* TlOCl [C2/m]: HSE06 computed direct band gap 1.88 eV